Computed values

Crystal & Symmetry & System & Theory & Theoretical energy band gap [eV] \\
\hline
orthorhombic MgCdSTe & Pmm2, orthorhombic & under biaxial strain of -3% in the (001) plane & DFT-LDA & 0.72 \\
tetragonal MoRu$_{2}$Si & P4/mmm, tetragonal & - & BEEF-vdW & 0.00 \\